DFT results

Formula & Space group & Functional & Calculated direct gap E_g^dir [eV] \\
\hline
NaLaMn2As2O & P4/nmm & HSE06 & 1.73 \\
TlNbSe3 & Cmc21 & HSE06 & 0.53 \\
In3AsP2 & Imm2 & HSE06 & 0.98 \\
Sn13Te10S3 & R3 & HSE06 & 0.40 \\